First-principles data

Formula; Space group; System; Method; Remark; Result
GaYF6; R-3; (2-1-16) facet; r2SCAN+rVV10; perhaps lowered by a distortion; surface energy per unit area 0.77 J/m²
TiZr3O; Pm-3m; -; r2SCAN+rVV10; -; total magnetic moment per atom 0.00 μB per atom
NdTm3S6; P21/m; -; HSE; 4f levels left out; calculated E_g (direct) 1.79 eV
ZrInCuS3; Cmcm; -; r²SCAN; -; bulk modulus K 42 GPa
VK3Se4; Pnma; (001) facet, slab: large; the study of adsorption in HSE06+D4 (starting from r2SCAN+rVV10's structures); -; energy change on hydrogen adsorption using the HSE06 hybrid functional with Grimme's D4 dispersion 0.00 eV
Al4(P2S6)3; C2; -; r2SCAN+rVV10; -; formation energy -0.63 eV/atom
ZrRu2Si; Fm-3m; -; r²SCAN; -; r2SCAN electronic dielectric constant 27.45
BeZnS2; Cm; -; r²SCAN; -; "shear modulus μ 49 GPa; Young modulus 124 GPa"